Computed values

Ga7P4Sb3 (space group R3m, No. 160)
functional: optB88-vdW
remark: doubtful: it includes the strain energy of another functional's geometry
E_f: -0.23 eV/atom

MoTa3Nb2C3 (space group P3m1, No. 156)
functional: PET-OMat-S (machine-learned potential)
minimum optical phonon frequency ω_min at the Γ point (imaginary modes negative): 45.39 1/cm